r²SCAN predicts that hexagonal Na$_6$FeS$_4$ (space group P6$_3$mc) has a ⟨V$_{Bader}$⟩(Na) of 10.0 Å³, a ⟨V$_{Bader}$⟩(Fe) of 13.2 Å³ and a ⟨V$_{Bader}$⟩(S) of 40.1 Å³.